Computed values

With r²SCAN+rVV10, we obtain for monolayer SnS₂ on monolayer GaSe in antiparallel AbbA CbA stacking (sites lettered from the bottom, anions in capitals, strained to a common lattice) (remark: not checked against measurements) a stacking energy relative to AbbA BaC of 1.17 meV per unit cell, a distance from the top atomic plane of the lower layer to the bottom atomic plane of the upper layer of 3.167 Å, an electrostatic potential offset between vacuum plateaus (top minus bottom) of -63.5 mV, an interlayer shear mode (SM) frequency for rigid layers of 16.0 cm^-1, a rigid-layer compressional mode frequency of 27.4 cm^-1 and a bottom-to-top interlayer electron transfer Δn of 2.06 ×10¹² cm⁻².